Simulation summary

Q: What does PBE0-D3(BJ)//ωB97X-D3(BJ) give for the gas-phase ion-pair dissociation e⁻ + MoBr2(CO)3 → MoBr(CO)3⁺ + Br⁻ + e⁻ (remark: not checked against measurements; a ground state's spin is unsure)?
A: The thermochemical threshold Eth(0 K) is 7.68 eV.

Task: estimate the B2GP-PLYP-D3(BJ)//ωB97X-D3(BJ) result for gaseous MnOBr2 (name: dibromooxomanganese) (remark: not checked against measurements; spin-contaminated; an electronic state is unsure).
Answer: vertical ionization potential 11.01 eV

Task: estimate the ωB97M-V//ωB97X-D3(BJ) result for gaseous CF3COF (name: trifluoroacetyl fluoride).
Answer: vertical ionization potential 12.89 eV, adiabatic IE 12.19 eV and EA (adiabatic) 0.51 eV

Q: What does RPBE//r²SCAN+rVV10 give for the reaction NH2* → NH* + H* (decomposition of an adsorbed fragment; the group's H moves to a surface Si atom that is two bonds from its site) at two neighbouring atoms of a step's edge (Si-NH2 and bare Si) on H-covered 4H-SiC(000-1) with bilayer steps, apart from the reacting sites (2.62 nm² cell) (remark: r2SCAN+rVV10 missed its lab check on barriers)?
A: The activation energy Ea is 1.65 eV and the reverse activation energy is 0.68 eV.

Task: estimate the r²SCAN+rVV10 result for tris(dimethylamino)(methyl)silane adsorbed on clean Mo(110) surface (1.12 nm² cell).
Answer: shortest distance from the molecule's N to the surface's Mo 2.36 Å, maximum Si-N bond elongation upon adsorption 6 % and q_Bader of the adsorbed molecule -0.26 e

Task: estimate the PBE0-D3(BJ)//ωB97X-D3(BJ) result for gaseous Si2H6 (name: disilane) (remark: not checked against measurements; the ion is at best metastable).
Answer: EA (adiabatic) -0.41 eV and vertical detachment energy of the anion 0.73 eV

Q: What does r²SCAN-D4//ωB97X-D3(BJ) give for an intermediate in the gas-phase ligand-exchange reaction Rh(CH2CHCH2)3 + Al(C2H5)3 → Rh(CH2CHCH2)2(C2H5) + Al(CH2CHCH2)(C2H5)2 (singlet, with both the old and the new bonds) (remark: not checked against measurements)?
A: The enthalpy at 298 K with respect to the infinitely separated reactants is -7.1 kJ mol⁻¹.

Q: What does a mean-field microkinetic model on RPBE//rev-vdW-DF2 (worse than guessing on published processes) give for thermal atomic layer deposition of ruthenium on Ru(10-15) from sequential pulses of ruthenocene, O3 and H2 (doses: 10 Pa for 2 s then 100 Pa for 10 s then 100 Pa for 10 s, with 5 s purges) (remark: this model missed its lab check; every site acts as a step edge in the model; the precursor already loosens a ligand as it lands; the model has no sink for the precursor's carbon, so any that stays limits growth; etching; that may be false, as this functional puts deposition too far uphill; the outcome rests on a by-product's vapour pressure, which is very unsure; etching may be this functional's error)?
A: The net Ru growth per cycle at 400 °C is -22000 atoms/nm².

Q: What does optB86b-vdW on r²SCAN geometries give for Si solute in C1 Ti1 (Fm-3m, cubic) (rich limits set by the pure elements or spontaneous vacancies, ignoring other compounds) (remark: the same calculation in r2SCAN missed its lab check)?
A: The activation energy for C-vacancy-mediated diffusion at equilibrium under Ti-rich conditions, referenced to the most stable site is 2.16 eV and the activation energy for C-vacancy-mediated diffusion at equilibrium under C-rich conditions, referenced to the most stable site is 3.92 eV.

Q: What does hybrid DFT (HSE06) give for the O-site N dopant in amorphous InGaZnO (In/Ga/Zn = 1/1/4) (at an O site originally bonded to Ga at 1.82 Å, Zn at 1.89 Å, Zn at 1.92 Å) (remark: a learned potential made the glass; not checked against measurements, and a related check on crystals missed; a single hole may be bound too weakly; one site in one model)?
A: The effective electron correlation energy (U) is 1.85 eV.

Task: estimate the r²SCAN+rVV10 result for an unsupported 8-cation-layer HfO2 (111) slab cleaved from the monoclinic P21/c phase (bare) (remark: not checked against measurements).
Answer: effective coordination number (ECN) in cation layer 1 from the surface, top and bottom averaged 5.6, effective coordination number (ECN) in cation layer 2 from the surface, top and bottom averaged 6.7, effective coordination number (ECN) in cation layer 3 from the surface, top and bottom averaged 6.7 and effective coordination number (ECN) in cation layer 4 from the surface, top and bottom averaged 6.8

Q: What does transition-state theory on r²SCAN+rVV10 give for an isolated Ru adatom on one Ir layer pseudomorphic with Cu(111) (remark: not checked against measurements; a lower route may have been missed; functionals disagree on its spin; the added element's arrangement is assumed; the prefactor is assumed, and may be tenfold off)?
A: The single-path hopping rate in the most favorable direction at 25 °C is 1400 s⁻¹, the single-path hopping rate in the most favorable direction at 100 °C is 160000 s⁻¹, the single-path hopping rate in the most favorable direction at 250 °C is 3.5e+07 s⁻¹ and the single-path hopping rate in the most favorable direction at 400 °C is 7.6e+08 s⁻¹.

Task: estimate the transition-state theory on RPBE//r²SCAN+rVV10 result for the ligand transfer F* + BCl3 → Cl* + BFCl2, which hands Cl to a top Si atom (originally bonded to 3 O and 1 F) on alpha-cristobalite SiO2 (101) surface bearing 4.9 F per square nanometre (1.63 nm² cell) (remark: r2SCAN+rVV10 missed its lab check on barriers).
Answer: log10 of the rate in s⁻¹ at which a free site reacts over the barrier with the gas at 1 Torr, 150 °C -20.9, log10 of the rate in s⁻¹ at which a free site reacts over the barrier with the gas at 1 Torr, 250 °C -16.8 and log10 of the rate in s⁻¹ at which a free site reacts over the barrier with the gas at 1 Torr, 350 °C -13.9

Q: What does PBEsol on rescaled r²SCAN geometries give for a freestanding 3.13 nm (100) film of Al1 Ru1 (Pm-3m, cubic) (21 atomic layers, both faces Al-terminated, 300 K, current along [011]) (remark: not checked against measurements)?
A: The Sharvin conductance per unit width with EF shifted by -0.2 eV is 54.4 G₀/nm, the Sharvin conductance per unit width with EF shifted by -0.1 eV is 50.8 G₀/nm, the Sharvin conductance per unit width with EF shifted by +0.1 eV is 41.0 G₀/nm and the Sharvin conductance per unit width with EF shifted by +0.2 eV is 35.2 G₀/nm.

Task: estimate the one-shot HSE06 on r²SCAN+rVV10 orbitals and geometries result for an isolated slab with 6 metal-atom layers built from bulk ferroelectric Pca21 ZrO2 in the (010) orientation (polar axis c, at +3% biaxial strain, bare) (remark: not checked against measurements; it may have no barrier to the lower form; only metastable; the k-mesh can miss a band edge).
Answer: two-surface average ionization energy (IE) 8.16 eV, Eea averaged over the two sides 3.12 eV and computed energy gap (counting any surface states) 5.04 eV

Task: estimate the r²SCAN+rVV10 result for a slab model of the tetragonal Hf0.5Zr0.5O2 (101) surface (P42/nmc, free-standing, 3 cation layers) (indexed on a 3.6 × 3.6 × 5.2 Å cell, Hf and Zr in alternate planes, with 4 H2O taken up on each face per 45 Å² cell) (remark: the same calculation in HSE06 missed its lab check; it may have no barrier to the lower form; sensitive to the arrangement of H; only metastable; the k-mesh can miss a band edge).
Answer: bulk-referenced ionization potential on the side with the higher vacuum level 5.86 eV and ionization energy from the bulk VBM at the surface with the lower vacuum level 5.83 eV

Q: What does DFT (r2SCAN) give for a near-interface Si dangling bond with three Si back-bonds at Al2O3/Si(001) (0.9 Å into the Si from interface 1, the upper (001) face of Si against Al2O3, total charge 0, reaction: Si-H → bare Si + H in a nearby bond) (remark: one path at one site in one model; the products have a lower arrangement; the same calculation in HSE06 missed its lab check)?
A: The reverse activation energy is 0.46 eV and the ΔE_rxn is 1.44 eV.

Task: estimate the optB88-vdW//rev-vdW-DF2 result for CH3CHCHC* → CH2CHCHC* + H* on N/Ti-terminated TiN(100) (remark: the same calculation in rev-vdW-DF2 missed its lab check).
Answer: forward activation barrier from the adsorbed reactant 1.24 eV

Task: estimate the ωB97X-D3(BJ) result for gaseous SiCl3(NHMe)⁻ (doublet, anion of: trichloro(methylamino)silane).
Answer: θ_max(Cl–Si–N) 108 degrees

Q: What does optB88-vdW//rev-vdW-DF2 give for Rh(CH2CHCH2)(CO)2(ads) → Rh(CH2CHCH)(CO)2(ads) + H(ads) on the Rh(111) surface (remark: the same calculation in rev-vdW-DF2 missed its lab check)?
A: The forward activation barrier from the adsorbed reactant is 0.89 eV and the transition-state energy relative to the gas-phase reactant is -2.36 eV.

Task: estimate the HSE06 (relaxed in HSE06) result for oxygen vacancy in amorphous In–Ga–O (In:Ga = 1:1) (mean over sites) (remark: a learned potential made the glass; not checked against measurements).
Answer: minimum single-hop barrier for vacancy migration, q = +2 0.75 eV

In the lab, the (111) surface of Pt (Fm-3m) shows a work function of 5.7 eV (single crystal, (111) face, photoemission).
Q: What does LDA on rescaled PBEsol geometries give for the (111) surface of Pt (Fm-3m) (unreconstructed) (remark: not checked against measurements)?
A: The workfunction is 6.06 eV.

Q: What does ωB97X-D3(BJ) give for gaseous WCl2⁺ (quartet, cation of: tungsten dichloride)?
A: The zero-point energy EZP is 0.064 eV.

Q: What does PBE0-D3(BJ) give for gaseous Sb(nPr)Cl2?
A: The d_Sb-C (central atom-ligand bond) is 2.156 Å, the d_Sb-Cl (central atom-ligand bond) is 2.355 Å, the q(Sb) of the central atom, IAO is 0.95 e and the q_Bader(Sb), central atom is 1.40 e.

Task: estimate the r²SCAN on HSE06 geometries result for silver on a lattice site in diamond cubic Si (charge 0, spin 1/2, about Cs symmetry, nucleus: Si with 3 Si at 2.32 to 2.35 Å and 1 Ag at 2.48 Å, 3.97 Å from the atom with the most spin) (remark: not the lowest state that a search found; not HSE06's ground state; may be spin-contaminated; sensitive to the k-mesh).
Answer: spin density integrated over the atom's Voronoi cell -0.262 electrons

Task: estimate the a collision-limit estimate on ωB97M-V//PBE0-D3(BJ) result for the gas-phase reaction Ru(hfac)2 → Ru(hfac) + hfac (hfac: hexafluoroacetylacetonato) (remark: not checked against measurements; a ground state's spin is unsure).
Answer: upper-bound log10 k(p→∞) at 200 °C, with k in s⁻¹ -27.0, upper-bound log10 k(p→∞) at 300 °C, with k in s⁻¹ -18.4 and upper-bound log10 k(p→∞) at 400 °C, with k in s⁻¹ -12.4

Task: estimate the PBE0-D3(BJ) result for gaseous Ni(CO)3(PEt3).
Answer: d_Ni-C (central atom-ligand bond) 1.779 Å, d_Ni-P (central atom-ligand bond) 2.204 Å, q(Ni) of the central atom, IAO 0.60 e and q_Bader(Ni), central atom 0.35 e

Task: estimate the optB86b-vdW on r²SCAN geometries result for manganese on the cobalt site in Co1 Si2 (Fm-3m, cubic) (remark: not checked against measurements).
Answer: heat of solution of manganese (references: bulk Mn and bulk Co) 1.38 eV

Task: estimate the rev-vdW-DF2 result for Ti atom adsorbed on the surface of a freestanding 1T-PtS2 monolayer (remark: one charge is never the lowest in HSE06 (negative U); such values missed their lab check).
Answer: (+/2+) level relative to the valence band maximum -0.83 eV, (+/2+) level's depth below the conduction band minimum 2.59 eV and ε(+2/+1) vs. vacuum -7.40 eV

Q: What does CCSD(T)//PBE0-D3(BJ) give for the gas-phase reaction InMe2(vinyl) → InHMe2 + C2H2 (remark: not checked against measurements)?
A: The one-step activation enthalpy at 298 K is 214.3 kJ mol⁻¹.

Q: What does r²SCAN+rVV10 give for a ferroelectric Pca2_1 Hf0.5Zr0.5O2(001) film sandwiched between W(110) electrodes under short-circuit conditions (8 cation planes thick, ordered alloy, bcc W strained to fit the film, abrupt single-domain model, polarization counted from cubic fluorite, with 1/6 O added for each outermost cation at its top interface, polarized away from the top interface) (remark: not checked against measurements)?
A: The change in electron barrier height at the top interface relative to the stoichiometric interface is -0.02 eV.

Task: estimate the r²SCAN+rVV10 result for the reaction Zr(Me2amd)* + 3 F* → ZrF3(Me2amd)(g) (Me2amd = N,N'-dimethylacetamidinate) at the added Zr atom (originally bonded to 6 F) on (100) surface of β-ZrF4 with one ZrF4 unit added (1.54 nm² cell) (remark: not checked against measurements).
Answer: E_des(etch product) 2.81 eV